Computed values

Formula & System & Theory & Remark & Harmonic O-H stretching frequency [1/cm] & O-H bond length [Å] & Bader charge of H [e] \\
\hline
H_i defect in amorphous In-Ga oxide, cation ratio In:Ga = 1:1 & charge -1 (hydroxyl), O–Ga bond length 1.94 Å, O–In 2.28 and 2.40 Å, H to next O 1.64 Å & r2SCAN & a learned potential made the glass; this method's wavenumbers just missed their lab check & 2953 & 1.004 & 0.61 \\
H_i defect in amorphous In-Sn oxide, cation ratio In:Sn = 9:1 & charge state -1, H forms a hydroxyl on an O with three In neighbours (2.15, 2.29, 2.33 Å), nearest other O 2.25 Å from H & r2SCAN & a learned potential made the glass; this method's wavenumbers just missed their lab check & 3710 & 0.967 & 0.55 \\
H interstitial in amorphous In-Ga-Zn-O (In:Ga:Zn = 10:1:1) & q = +1, H attached to an O that binds In at 2.18 Å and 2.19 Å, with the second-nearest O 1.83 Å from H & r2SCAN & a learned potential made the glass; this method's wavenumbers just missed their lab check & 3391 & 0.982 & 0.60 \\
H interstitial in amorphous In-Sn-Zn-O (In:Sn:Zn = 3:1:2) & charge state -1, hydroxyl group, bonds O–Zn 1.96 Å, O–In 2.23 Å, O–Sn 2.41 Å, nearest H···O contact 1.82 Å & r2SCAN & a learned potential made the glass; this method's wavenumbers just missed their lab check & 3322 & 0.985 & 0.61 \\